Calculated properties

Compound  Case  Method  Remark  Quadrupole coupling C_Q of ¹¹⁵In [MHz]
amorphous InGaZnO₄ (a-InGaZnO₄)  In atom (bonded to 5 O; to 6 O without the defect; 2.56 Å from the defect) at an O vacancy holding one H (charge -1; as H on metal; the missing O was bonded to 3 In and 1 Ga; nearest metals In at 2.1 Å, In at 2.3 Å, Ga at 2.4 Å, In at 2.6 Å and Ga at 3.7 Å)  LAK on r2SCAN geometries  such values missed their lab check, which had only other elements; a learned potential made the glass; metals trap two of the electrons, and in HSE06 such forms are almost never as stable as charge +1  -290